Rh₃MgTl₂O₈ (space group P6₃/mmc) / DFT-r2SCAN (remark: the magnetic order is undecided) / magnetic moment per atom 0.00 μB/atom
Zr₂AuAg₃Ca₂O₈ (space group P2) / DFT-r2SCAN / calculated E_gap 2.61 eV
indium orthovanadate-III / DFT-HSE06 / calculated direct band gap 4.71 eV
Zr3InN (space group Cmcm), (011) surface / r2SCAN+rVV10 / E_surf 1.95 J/m²
Ni3Sn-type La3Al (space group P63/mmc) / DFT-r2SCAN / calculated E_gap 0.00 eV; vs expt.: band gap 0 eV (a metal, no gap)
CoNi7 (space group Fm-3m) / DFT-r2SCAN / magnetic moment per atom 0.86 μB/atom
PdHg₄Mg₁₁Te₁₆ (space group I4̄2m) / HSEsol / volume 32.7 A^3/atom
ThAl₂La₆BaN₆ (space group Amm2) / DFT-r2SCAN / volume 21.1 A^3/atom
Zr₆MgC₂ (space group P31m) / a learned potential, on a structure that the potential relaxed and DFT didn't / V_MLIP (MLIP-relaxed geometry, not DFT-relaxed) 20.35 A^3/atom / E_f (MLIP energy and geometry, not DFT-relaxed) -0.320 eV/atom / MLIP energy above competing phases (MLIP-relaxed structure, no DFT relaxation) 185 meV atom⁻¹
Ta₂Ti₂Sc₉C₁₁ (space group P1̄) / DFT-r2SCAN / volume 13.3 A^3/atom
ThAl₂CaO₆ (space group P2₁/m) / DFT-r2SCAN / elastic shear modulus 121 GPa / modulus of elasticity in tension 301 GPa
Li2CuI3 (space group Cmc21) / r2SCAN+rVV10 / density 4.21 g cm⁻³ / energy above the convex hull of competing phases 24 meV atom⁻¹ / cohesive energy (E_coh) 2.91 eV/atom